{"compound": "oxidation of the Ge–Si bond in the SiGe cluster model Ge(SiH3)F2-SiH3 by HO2⁻ in water", "system": "1 M etchant, +3 explicit H2O, multi-step oxidation", "method": "LC-ωPBE-D3(BJ)/SMD//B3LYP-D4", "remark": "this method missed its lab check; no saddle was found, so a constrained structure stands in for it", "relative Gibbs energy of TS1 (Ge-O formation, 25 °C, separated reactants taken as zero) [kJ/mol]": 15.2, "TS3 free energy vs. free reactants (Ge-Si bond rupture, 25 °C) [kJ/mol]": 22.2}
{"compound": "polar orthorhombic Hf0.5Zr0.5O2 whose cation sites are 3.12% Al and 3.12% Gd, with 1.56% of the O sites vacant to compensate", "system": "no applied stress, random alloy modelled by one Hf15Zr15AlGdO63 SQS, single-domain, axis convention: 1 the longest axis, 3 parallel to P on the fluorite-referenced branch", "method": "DFT (LDA)", "remark": "not checked against measurements", "elastic modulus C44 [GPa]": 81, "elastic modulus C55 [GPa]": 82, "elastic modulus C66 [GPa]": 120}
{"compound": "ZnTe", "system": "complex of a zinc vacancy defect and a zinc vacancy defect (Vac_Zn–Vac_Zn), lowest-energy configuration for each charge state", "method": "DFT-r2SCAN", "remark": "not checked against measurements", "relaxation volume at charge -2, Fermi level at the top of the valence band [Å³]": -20.6, "relaxation volume ΔV_rel of the -2 charge state, Fermi energy at the conduction band edge [Å³]": -52.9, "biaxial strain coefficient of the defect formation energy ((001) plane, tensile positive), lowest value over all orientations, charge state -2, Fermi energy at the valence-band edge [meV/%]": 28, "biaxial strain coefficient of the defect formation energy ((001) plane, tensile positive), highest value over all orientations, charge state -2, Fermi energy at the valence-band edge [meV/%]": 119, "strain derivative of the defect formation energy for uniaxial stress along [110] (tensile strain positive), charge state -2, E_F at the VBM, minimum over defect orientations [meV/%]": 9, "strain coefficient of the formation energy (tension positive) for uniaxial loading along [110] with free lateral relaxation, most positive over orientations, charge -2, Fermi level at E_V [meV/%]": 96}
{"compound": "the reaction Si2Cl6* → SiCl2SiCl3* + Cl* on Si-terminated NbSi2(10-12) precovered with 3.3 N(CH3)2 per nm²", "system": "1.53 nm² cell", "method": "RPBE//rev-vdW-DF2", "remark": "an adsorbed state may be short-lived; the layer rearranges into a higher form than its reference, and a lower one may exist; the search may have missed a lower arrangement of the layer; getting through the layer probably has a higher barrier; the reactant is unbound in this method, so this means little", "activation energy from the adsorbed reactant [eV]": 1.35}
{"compound": "gaseous Ga2(C5H9O2)2(C4H9)4 in the saturated vapor over solid Ga2(C5H9O2)2(C4H9)4 (C5H9O2 has SMILES [O-]CC1CCCO1, C4H9 has SMILES [CH2-]C(C)C)", "system": "molecular crystal, space group P-1, 1 formula unit per primitive cell, hypothetical packing copied from the Al analogue", "method": "r2SCAN+rVV10//rev-vdW-DF2", "remark": "the same calculation in rev-vdW-DF2 missed its lab check on differences between like compounds; melting and decomposition are ignored", "mole fraction x at the 1 Torr vapor-pressure temperature": 0.97}
{"compound": "In-Ga-Zn oxide (amorphous, 1:3:2 metal atomic ratio)", "system": "O atom (bonded to 1 In, 1 Ga and 2 Zn; 3.88 Å from the defect) at interstitial H (charge +1; as a hydroxyl; nearest metals Ga at 2.3 Å, Zn at 2.4 Å, Zn at 2.5 Å, Zn at 2.7 Å and Ga at 2.9 Å)", "method": "LAK on r2SCAN geometries", "remark": "such values missed their lab check; a learned potential made the glass; includes a lasting rearrangement of the glass", "C_Q (e²qQ/h) of ¹⁷O [MHz]": -2.75}
{"compound": "Si–Ge bond scission in aqueous SiH2(OH)-GeH3, a molecular model of SiGe, by H2O with the aid of NH3", "system": "associative pathway, 3 additional explicit waters, etchant concentration 1 mol/L", "method": "ωB97M-V/SMD//B3LYP-D4", "remark": "this method missed its lab check; the change with temperature is unreliable; ωB97M-V's barriers for Ge and SiGe are far above those from measured etch rates", "Gibbs energy of activation at 80 °C taken as the largest increase from the reactants or any preceding minimum [kJ/mol]": 59.5, "log10 of the per-bond transition state theory rate in s⁻¹ at 80 °C in 1 M etchant": 4.1}
{"compound": "aqueous [Ti(C2O4)(H2O)4]⁺", "system": "octahedral, doublet, ligand bound by 2 carboxyl O; ligand, in any protonation state: oxalate", "method": "ωB97M-V/SMD//B3LYP-D4 with 12 explicit outer waters", "summed IAO partial charge of the outer waters [e]": 0.48}
{"compound": "diamond (C)", "system": "complex of a substitutional germanium impurity and a substitutional magnesium impurity (Ge_C–Mg_C), charge +1, spin 1/2, about Cs symmetry, nucleus: C with 3 C at 1.47 to 1.64 Å, 1 Mg at 1.83 Å and 1 Ge at 2.35 Å, 3.01 Å from the atom with the most spin, mean of 2 alike", "method": "r2SCAN on HSE06 geometries", "remark": "in a test radical the isotropic part was over 25% off the all-electron value", "¹³C Fermi contact term a [MHz]": 7.95, "b(¹³C) (where A∥ = a + 2b) [MHz]": 5.88}
{"compound": "Si-Cl cleavage reaction between the OH⁻ anion and halogen-etched silicon in aqueous media (cluster model: Si(SiH3)3-Cl)", "system": "direct mechanism with no adduct intermediate, 2 additional explicit waters, etchant concentration 1 mol/L", "method": "PBE0-D3(BJ)/SMD//B3LYP-D4", "remark": "this method missed its lab check", "ΔG_RC relative to isolated reactants (T = 25 °C) [kJ/mol]": 34.8, "G_rel of the product complex (25 °C, reference: infinitely separated reactants) [kJ/mol]": -79.6}
{"compound": "β-SiC", "system": "complex of an aluminum atom occupying a silicon lattice site and a carbon-on-silicon antisite (Al_Si–C_Si), lowest-energy configuration for each charge state", "method": "DFT-HSE06", "remark": "not checked against measurements", "ΔE_f (q = +1, E_F = E_VBM) at a hydrostatic volume change ΔV/V_0 = +1.5% [meV]": 56, "change in defect formation energy at +1% strain under uniaxial stress along [110] for charge state +1, most favorable orientation, Fermi level at the VBM [meV]": 18}
{"compound": "initially bare MgO(100), with O replaced by 2 Cl at 5.7 per nm²", "system": "recoil ejection of Mg from the surface, Mg atom 1.42 Å below the topmost atom, with 6 Mg-Cl bonds to the surface, 11.52 eV recoil along the outward surface normal, 1.41 nm² cell, 0 K, single trajectory", "method": "r2SCAN molecular dynamics", "sphere-integrated magnetic moment on the Mg after 44.86 fs [μB]": 0.16, "sphere-integrated magnetic moment on the Mg after 55.12 fs [μB]": 0.21, "sphere-integrated magnetic moment on the Mg after 64.77 fs [μB]": 0.22, "sphere-integrated magnetic moment on the Mg after 77.98 fs [μB]": 0.22, "sphere-integrated magnetic moment on the Mg after 93.4 fs [μB]": 0.18, "sphere-integrated magnetic moment on the Mg after 107.96 fs [μB]": 0.15}
{"compound": "rhombohedral Bi2Se3", "space_group": "R-3m", "system": "As on Se's site, on the 6c site with 3 Bi neighbours at a mean 2.85 Å", "method": "r2SCAN+rVV10", "Bader charge of the As atom in charge state +5 [e]": 0.53, "Bader charge of the As atom in charge state -1 [e]": -0.48}
{"compound": "HI_ads → H_ads + I_ads on Ni2Al3(10-11), Al-terminated", "method": "optB88-vdW//rev-vdW-DF2", "remark": "the same calculation in rev-vdW-DF2 missed its lab check; the saddle is mainly another motion than the bond's breaking", "activation energy from the adsorbed reactant [eV]": 0.02, "transition-state energy relative to the gas-phase reactant [eV]": -0.44}
{"compound": "reactant complex of the gas-phase oxidative addition Cu(hfac) + H2O → CuH(hfac)(OH)", "system": "singlet; hfac: hexafluoroacetylacetonate", "method": "PW6B95-D3(BJ)//ωB97X-D3(BJ)", "remark": "not checked against measurements", "enthalpy change from the free reactants at 298 K [kJ/mol]": -76.4}
{"compound": "an extra Ge atom in amorphous AlN", "system": "mean over cells' lowest sites", "method": "DD-PBE0 on r2SCAN geometries", "remark": "not checked against measurements; a learned potential made the glass", "transition level (+2/0) above E_v [eV]": 2.21}
{"compound": "bare W(110)", "system": "band of the C-H stretch of CH bonded to two C and three W (one mode per cell) at the reacting site after the step RuCp2 → Ru(C5H5)* + C5H5*, 1.1 nm² cell", "method": "rev-vdW-DF2", "remark": "the product may have lower forms", "mean internuclear distance r of the bonds taking part in the stretch [Å]": 1.116}
{"compound": "an O vacancy with added NH near the interface of amorphous HfO2 on monolayer WS2", "system": "1.1 Å into the amorphous HfO2 from interface 1", "method": "r2SCAN+rVV10", "remark": "one site in one model; a metastable level in HSE06; the glass itself may hold the carrier; the same calculation in HSE06 missed its lab check", "+1/0 transition energy above the valence-band top of single-layer WS2 [eV]": 0.21}
{"compound": "cubic Y2O3", "system": "complex of a nitrogen atom occupying an oxygen lattice site and a silicon atom occupying an yttrium lattice site (N_O–Si_Y), charge 0, on the Y site with 6 O at 2.25 to 2.33 Å, atom: N with 1 Si at 1.74 Å and 3 Y at 2.43 to 2.48 Å, part of the defect", "method": "HSE06 ΔSCF on r2SCAN geometries", "remark": "such values missed their lab check", "N 1s core-level binding energy shift relative to substitutional N on the O site in charge state -1 [eV]": 1.20}
{"compound": "β-Si3N4(0001) with 6.0 NH2 and 6.0 NH per nm²", "system": "reaction N-H* + N-Ti(NMe2)3* → (N)2Ti(NMe2)2* + HNMe2 (later ligand exchange; following N-H* + Ti(NMe2)4 → N-Ti(NMe2)3* + HNMe2; the grafted Ti is bonded to one NH of the surface), 1.50 nm² cell", "method": "r2SCAN+rVV10", "remark": "not checked against measurements; may be largely strain", "energy of the separated products relative to the initial state [eV]": 0.67, "reaction energy to the adsorbed products, before desorption [eV]": 0.28, "E_des of the gas-phase product [eV]": 0.39}
{"compound": "clean Co(0001)", "system": "N atom (bonded to H, C and N) of intact adsorbed benzotriazole, adsorbed at an areal density of 1.19/nm²", "method": "RPBE ΔSCF on r2SCAN+rVV10 geometries", "remark": "not checked against measurements", "core-level N 1s binding-energy shift (relative to N bonded to H, C and N in gaseous benzotriazole, after adding the adsorbate-free surface's work function) [eV]": -1.63}
{"compound": "amorphous InZnO_x (In/Zn = 1/1)", "system": "In atom (bonded to 4 O; to 5 O without the defect; 2.94 Å from the defect) at interstitial H (charge -1; as H on metal; nearest metals In at 1.8 Å, In at 2.7 Å, Zn at 2.9 Å, In at 2.9 Å and Zn at 3.5 Å)", "method": "DFT-r2SCAN", "remark": "not checked against measurements; a learned potential made the glass; the structure isn't a minimum in HSE06; usually not the lowest form at this charge; without the cell's charged background, about 0.2 eV higher per unit of positive charge; with the core hole its sign may differ", "initial-state In 1s core-level shift (CLS) from the mean In binding energy in the defect-free film [eV]": -0.08, "initial-state indium 1s core-electron binding energy minus that of the same atom without the defect [eV]": -0.07}
{"compound": "Br atom transfer from adsorbed SiBr2Cl to the Si-terminated Mo5Si3(110) surface, leaving SiBrCl*", "method": "harmonic transition-state theory on rev-vdW-DF2", "remark": "this method missed its lab check on barriers; the saddle has no imaginary mode on a rigid slab; the saddle is mainly another motion than the bond's breaking", "log10 of the rate constant of the forward reaction in s⁻¹ at 200 °C": 10.5, "log10 of the rate constant of the forward reaction in s⁻¹ at 300 °C": 10.8, "log10 of the rate constant of the forward reaction in s⁻¹ at 400 °C": 11.1, "base-10 logarithm of the per-site reverse rate constant in s⁻¹ at 300 °C and unit coverages": 1.8}
{"compound": "α-cristobalite SiO2(101) with 2.4 OSiMe3 and 2.4 OH per nm²", "system": "band of the symmetric Si-C stretch of CH3 bonded to Si (one mode per cell) at the reacting site after the step O-H* + SiMe3(NMe2) → O-SiMe3* + HNMe2, 1.6 nm² cell", "method": "r2SCAN+rVV10", "remark": "one of several forms of this termination; the product may have lower forms", "mean internuclear distance r of the bonds taking part in the stretch [Å]": 1.864, "longitudinal interatomic force constant (Cartesian IFC) of the bond [eV/Å²]": 14.9}
{"compound": "SiH2I2 adsorbed on hydroxylated β-Ga2O3(010), with 5.8 terminal OH and 5.8 bridging OH per nm²", "system": "coverage 0.73 per nm², intact", "method": "r2SCAN+rVV10", "remark": "not checked against measurements; at best metastable, as a reacted form is lower in r2SCAN+rVV10", "electronic adsorption energy ΔE_ads, exothermic negative [eV]": -0.69}
{"compound": "the gas-phase dissociative electron attachment e⁻ + SnCl3(NCO) → SnCl3⁻ + NCO", "method": "CCSD(T)//ωB97X-D3(BJ)", "remark": "not checked against measurements", "0 K thermochemical threshold energy [eV]": -0.53}
{"compound": "missing O atom near the interface of a HfO2 film on Ge(001)", "system": "1.2 Å into the amorphous HfO2 from interface 1, the upper (001) face of Ge against HfO2, at a site bonded to 1 Ge + 1 Hf", "method": "DFT-HSE06", "remark": "one site in one model; one charge is only metastable; includes a wider rearrangement of the stack; the defect moves or rebonds away from this site; not converged with the cell's size; a lower structure may be missing; this method missed its lab check", "+2/+1 trap level above the germanium valence band edge [eV]": 2.94, "CTL (+2/+1) depth below the Ge CBM [eV]": -2.28, "(+2/+1) charge transition level above the a-HfO2 VBM [eV]": 4.84, "conduction band minimum of amorphous HfO2 minus the (+2/+1) charge transition level [eV]": 0.71, "+2/0 trap level above the germanium valence band edge [eV]": 1.64, "CTL (+2/0) depth below the Ge CBM [eV]": -0.97}
{"compound": "pristine rutile GeO2(110) after adsorption of 3.7 HCl/nm²", "system": "1.07 nm² surface cell", "method": "r2SCAN+rVV10", "remark": "sensitive to the slab's thickness", "vacuum-level shift ΔE_vac from the unmodified surface, with the slab-interior potential as reference [eV]": -0.26}
{"compound": "P interstitial in a-Ir45Ta55", "system": "seeded in the largest open-volume sites and relaxed, site-averaged", "method": "RPBE on r2SCAN geometries", "remark": "the same calculation in r2SCAN missed its lab check; a learned potential made the glass; single hops understate the barrier to diffusion", "single-hop diffusion barrier, easiest hop [eV]": 0.92}
{"compound": "gaseous Si(OCH3)2(OH)2", "method": "ωB97X-D3(BJ)", "electric dipole magnitude [D]": 0.19}
{"compound": "monoclinic HfO2", "space_group": "P21/c", "system": "C on O's site next to Mg on Hf's site, charge -1, spin 1/2, on the O site with 3 Hf at a mean 2.08 Å, about C1 symmetry, nucleus: Hf with 6 O at 2.08 to 2.31 Å and 1 C at 2.21 Å, 2.21 Å from the atom with the most spin", "method": "DD-PBE0 on HSE06 geometries", "remark": "this charge is never the stable one; the isotropic part lacks core polarization", "¹⁷⁷Hf isotropic hyperfine parameter a_iso [MHz]": 18.9, "¹⁷⁷Hf dipolar HFC A_dip (A∥ = A_iso + 2A_dip) [MHz]": 1.89}
{"compound": "P6_3mc AlN with a substitutional Se_N concentration of 6.7×10²⁰ cm⁻³ (1.39% of N sites)", "system": "neutral-dopant supercell, cell held at the pristine r2SCAN lattice, mirror-only site symmetry, spin-orbit coupling omitted", "method": "LAK on r2SCAN geometries", "remark": "not checked against measurements", "doped-to-undoped conduction band velocity ratio at the filling level for one electron per dopant, corrected for supercell band folding": 0.90, "spectral weight of the unfolded conduction band at the level corresponding to one electron per dopant [%]": 78, "Se character of the conduction band at the Fermi level corresponding to one electron per dopant [%]": 1.0, "contribution of the replaced host atom to the conduction band before doping, at the Fermi level for one electron per dopant [%]": 0.7}